Computed values

Calculations on C7H12N4O3S [P21] with HSE06 yield a calculated direct band gap of 4.22 eV and a calculated fundamental gap including spin–orbit effects of 4.22 eV.

With HSE06, we obtain for Ba₃NdRu₂O₉ [P6₃/m, no. 176] (remark: 4f levels left out) a calculated direct band gap of 1.61 eV.

Calculations on K₂MgPuO₆ [Fm3̄m, no. 225] with HSE06 yield a calculated direct band gap of 2.21 eV, a calculated fundamental gap including spin–orbit effects of 1.85 eV and a calculated minimum direct band gap with spin-orbit coupling of 1.86 eV.

Calculations on Cs₂WOCl₅ [I4mm, no. 107] with r²SCAN+U+rVV10 yield a calculated direct band gap of 2.97 eV and a calculated fundamental gap including spin–orbit effects of 2.86 eV.

With HSE06, we obtain for β-lanthanum pentaborate a calculated direct band gap of 7.50 eV and a calculated fundamental gap including spin–orbit effects of 7.39 eV.

Calculations on MgHgTe₂ [P3m1, no. 156] with GW (G₀W₀@r²SCAN) yield a calculated direct band gap of 1.17 eV, a quasiparticle weight at the valence band maximum of 0.73, a Z_CBM of 0.76, a calculated fundamental gap including spin–orbit effects of 0.94 eV and a calculated minimum direct band gap with spin-orbit coupling of 0.94 eV.

Calculations on CsGeAsCl6 [P312] with r²SCAN+rVV10 yield a calculated direct band gap of 3.26 eV.

Calculations on ThS₂ (thorium disulfide) [Fm3̄m, no. 225] with r2SCAN yield a calculated direct band gap of 3.01 eV and a calculated fundamental gap including spin–orbit effects of 2.94 eV.

With HSE06, we obtain for SbH3SO4F6 [P-1] a calculated direct band gap of 6.82 eV, a calculated fundamental gap including spin–orbit effects of 6.78 eV and a calculated minimum direct band gap with spin-orbit coupling of 6.82 eV.

With HSE06, we obtain for GaMoO₄F [P4/nmm, no. 129] a calculated direct band gap of 4.59 eV and a calculated fundamental gap including spin–orbit effects of 4.47 eV.

With HSE06, we obtain for CaLaB₅O₁₀ [P2₁/c, no. 14] a calculated direct band gap of 7.31 eV and a calculated fundamental gap including spin–orbit effects of 7.24 eV.

With HSE06, we obtain for Cs3Al2Bi3 [P21/m] a calculated direct band gap of 1.06 eV, a calculated fundamental gap including spin–orbit effects of 0.58 eV and a calculated minimum direct band gap with spin-orbit coupling of 0.61 eV.

Measurements on Ba3Si6O12N2 (P-3) find an optical gap of 5.25 eV (powder, Tauc plot with exponent 1/2, diffuse reflectance). Calculations on Ba₃Si₆O₁₂N₂ [P3̄, no. 147] with HSE06 yield a calculated direct band gap of 6.61 eV and a calculated fundamental gap including spin–orbit effects of 6.35 eV.

Calculations on Mg2MnAsO6 [P1] with HSE06 yield a calculated direct band gap of 2.81 eV.

Calculations on NaLi₂LaP₂ [P3̄m1, no. 164] with HSE06 yield a calculated direct band gap of 1.74 eV and a calculated fundamental gap including spin–orbit effects of 1.21 eV.

With GW (G₀W₀@r²SCAN), we obtain for spinel magnesium manganite [I4₁/amd, no. 141] a calculated direct band gap of 2.87 eV, a calculated fundamental gap including spin–orbit effects of 2.79 eV, a quasiparticle weight at the valence band maximum of 0.71 and a Z_CBM of 0.71.